| compound | method | remark | result |
|---|---|---|---|
| melt-quenched amorphous As29Ge5Te66 | r²SCAN with HSE06's shift | a learned potential made the glass; this method failed a lab check: Tauc gap, between like materials | computed Eg (Tauc) 0.666 eV |
| melt-quenched amorphous As47Ge11.5S5Se36.5 | a learned potential | - | density 4.204 g/cm³; number of atoms per unit volume 34.21 atoms/nm³; average coordination 2.715 |
| amorphous Si55Mg32Al13 oxide | r²SCAN+rVV10 | a learned potential made the glass | density 2.663 g/cm³; elastic modulus (E) 87.2 GPa; average cation CN 4.31; avg. bond length 1.797 angstrom; formation energy -3.00 eV atom⁻¹ |
| melt-quenched amorphous As8Ge24Se68 | r²SCAN with HSE06's shift | a learned potential made the glass | refractive index at 1550 nm 2.465 |
| melt-quenched amorphous Al0.67Si0.33O1.665 | DFT (r2SCAN) | a learned potential made the glass | static relative permittivity 7.02 |
| melt-quenched amorphous Ge38Se27Te35 | r²SCAN with HSE06's shift | a learned potential made the glass; this method failed a lab check: Tauc gap, between like materials | computed Eg (Tauc) 0.697 eV |
| melt-quenched amorphous As12Te88 | r²SCAN with HSE06's shift | a learned potential made the glass | refractive index at 1550 nm 4.944 |
| zinc aluminum indium oxide glass (Al/(Zn+Al+In) = 0.12, In/(Zn+Al+In) = 0.12) | r²SCAN with HSE06's shift | a learned potential made the glass | refractive index at 633 nm 2.006 |
| melt-quenched amorphous Ge22Se78 | r²SCAN+D3 | a learned potential made the glass | formation energy -0.104 eV atom⁻¹ |
| melt-quenched amorphous Si0.71P0.15Mg0.14O1.935 | DFT (r2SCAN) | a learned potential made the glass | static relative permittivity 4.64 |
| amorphous Ge50Te50 | r²SCAN+rVV10 | a learned potential made the glass | density 5.531 g/cm³; elastic modulus (E) 29.5 GPa; mean coordination number ⟨r⟩ 3.02; avg. bond length 2.698 angstrom; formation energy 0.0656 eV atom⁻¹ |
| amorphous Ge5Se75Te20 | r²SCAN with HSE06's shift | a learned potential made the glass | refractive index at 1550 nm 3.096 |